Formula  Symmetry  Case  Functional  Remark  (0/−) charge transition level above the VBM [eV]
cubic C  No. 227  point defect Re_C  G₀W₀@r2SCAN + r2SCAN relaxation energies  not converged with the cell's size; spin-orbit coupling matters here, and is left out; less sure for a partly filled d or f shell; the host's gap may be too narrow; not checked against measurements  3.54